[PET-OMAD-S (machine-learned potential)] Hf₆RuGa₂ (space group #189), Cd replacing Ga (Cd_Ga), 1-in-6 replacement: substitution energy = 1.33 eV
[vdW-DF-cx] Nb₂W₂Ge₃Si₅ (space group #25), Sb replacing Ge (Sb_Ge) (site 2 of 3), 1-in-6 replacement (remark: doubtful: it includes the strain energy of another functional's geometry): substitution energy = 1.10 eV
[r²SCAN+D3(BJ)] TiPt3S8 (space group P-3m1), Bi substituting for Pt (site 1 of 2), 1 in 12: substitution energy = 1.69 eV
[r2SCAN] Pt₂CuAl (space group #123), Ga replacing Cu (Ga_Cu), 1-in-8 replacement: substitution energy = -0.49 eV
[r2SCAN] Ti₄MoRu₃ (space group #123), Hf replacing Ti (Hf_Ti) (next to 8 Ru), 1-in-16 replacement: substitution energy = 0.18 eV
[r2SCAN] Ag₂HgSnS₂Te₂ (space group #42), Au replacing Ag (Au_Ag), 1-in-8 replacement: substitution energy = 0.29 eV
[PBEsol] Ta4V2C3 (space group P3m1), Mn substituting for Ta (site 3 of 4), 1 in 16: substitution energy = 1.31 eV
[optB88-vdW] L12 TaRh₃, Zr replacing Ta (Zr_Ta), 1-in-8 replacement (remark: doubtful: it includes the strain energy of another functional's geometry): substitution energy = -0.58 eV
[MACE-MPA-0 (machine-learned potential)] SrLaAgSe3 (space group C2/m), Y substituting for La, 1 in 6: substitution energy = 0.27 eV
[r²SCAN+rVV10] L10 VRh, Ru replacing vanadium (Ru_V), 1-in-16 replacement (remark: doubtful: the cells may be in different spin or electronic states, so their differences needn't come from the stated change): substitution energy = 0.12 eV
[r2SCAN] Pb₂SnSe₂Te (space group #164), Bi replacing Te (Bi_Te), 1-in-4 replacement (remark: doubtful): substitution energy = 1.60 eV
[vdW-DF3-opt1] tin ditelluride (space group #186), Al replacing Sn (Al_Sn), 1-in-8 replacement (remark: doubtful: it includes the strain energy of another functional's geometry): substitution energy = -0.54 eV
[r2SCAN] MoNi₅ (space group #65), Pt replacing Ni (Pt_Ni) (site 3 of 3), 1-in-30 replacement: substitution energy = -0.46 eV
[HSE06] tristrontium aluminate (space group #139), S replacing O (S_O) (next to 2 Al), 1-in-24 replacement: substitution energy = 4.51 eV
[r2SCAN] Nb₃V₂C₂N₃ (space group #156), Mo replacing Nb (Mo_Nb) (site 1 of 3), 1-in-12 replacement: substitution energy = 0.25 eV
[r2SCAN] ordered Ge₀.₅₆₂₅Si₀.₄₃₇₅ (space group #156), Sb replacing Ge (Sb_Ge) (site 6 of 9), 1-in-27 replacement: substitution energy = 1.16 eV
[LDA] Au13Cu2 (space group P-1), In substituting for Au (site 6 of 7), 1 in 26 (remark: doubtful: it includes the strain energy of another functional's geometry): substitution energy = -0.62 eV
[r2SCAN] La₂MoO₅ (space group #87), Sb replacing Mo (Sb_Mo), 1-in-4 replacement: substitution energy = 2.50 eV
[PET-OMat-S (machine-learned potential)] β-MoSi2 (space group P6222), Be substituting for Si, 1 in 18: substitution energy = -0.16 eV
[r2SCAN] Cd₃Zn₄S₃Te₄ (space group #160), Se replacing S (Se_S) (site 2 of 3), 1-in-9 replacement: substitution energy = 0.09 eV
[MACE-MPA-0 (machine-learned potential)] MgHf₂Ga₉ (space group #123), Ti replacing Hf (Ti_Hf), 1-in-8 replacement: substitution energy = 0.18 eV
[r²SCAN+D3(BJ)] ordered Mg₀.₂₅Zn₀.₇₅Te (space group #38), Cu replacing Zn (Cu_Zn) (site 2 of 2), 1-in-12 replacement: substitution energy = 1.50 eV
[PBEsol] triclinic CuWO4 (space group P-1), Y substituting for W, 1 in 4 (remark: not the ground state; doubtful): substitution energy = 1.07 eV
[MS-PBEl] PtCu₃Zn₄ (space group #51), Ga replacing Zn (Ga_Zn) (site 2 of 2), 1-in-16 replacement (remark: doubtful: it includes the strain energy of another functional's geometry): substitution energy = -0.14 eV
[AM05] SrCo₂Al₉ (space group #191), Zn replacing Co (Zn_Co), 1-in-4 replacement (remark: doubtful: it includes the strain energy of another functional's geometry): substitution energy = 2.98 eV
[r²SCAN+rVV10] rock salt cadmium selenide, Te replacing Se (Te_Se), 1-in-27 replacement: substitution energy = 0.74 eV
[HSE06] SrV3O7 (space group Pmmn), Fe substituting for V (10-fold site), 1 in 12: substitution energy = 4.61 eV
[PET-OMAD-S+D3(BJ) (machine-learned potential)] ordered Cd₀.₅Zn₀.₅O (space group #3), Al replacing Zn (Al_Zn) (site 2 of 2), 1-in-6 replacement: substitution energy = -3.76 eV
[HSE06] BaLa2ZnO5 (space group I4/mcm), Au substituting for Zn, 1 in 4 (remark: doubtful: it includes the strain energy of another functional's geometry): substitution energy = 4.54 eV
[HSE06] SC16 gallium arsenide, Cd replacing Ga (Cd_Ga), 1-in-16 replacement (remark: doubtful: it includes the strain energy of another functional's geometry): substitution energy = 0.90 eV
[HSE06] β-Ti3Au (space group Pm-3n), Ru substituting for Ti, 1 in 24: substitution energy = -0.79 eV
[HSE06] TiRhPdCu (space group #47), Zr replacing Ti (Zr_Ti), 1-in-8 replacement: substitution energy = -0.34 eV